DFT results

compound, case, theory, remark, result
C_i point defect near the interface of a-Al2O3 on a-InGaZn4O7, "2.0 Å into the amorphous Al2O3 from interface 2, bonded to 1 Al + 2 O at charge +2, bonded to 2 Al + 1 O at charge 0", HISS, one site in one model; one charge is only metastable; includes a wider rearrangement of the stack; not converged with the cell's size; the same calculation in HSE06 missed its lab check, +2/+1 CTL referenced to the VBM of amorphous InGaZn4O7 4.81 eV; +2/0 CTL referenced to the VBM of amorphous InGaZn4O7 4.00 eV
an O vacancy with added N near the interface of amorphous HfO2 on amorphous InGaZn4O7, 1.8 Å into the amorphous InGaZn4O7 from interface 1, hybrid DFT (HSE06), one site in one model; the defect moves or rebonds away from this site; includes a wider rearrangement of the stack; this method missed its lab check, +5/+4 CTL referenced to the VBM of amorphous InGaZn4O7 1.19 eV